Computed values

| formula | space group | system | functional | density of states within about 0.2 eV of the Fermi level [states/eV per atom] |
|---|---|---|---|---|
| SrAu2Cu (11-20) surface | R-3m | 11.1 Å thick film | DFT (r2SCAN) | 0.284 |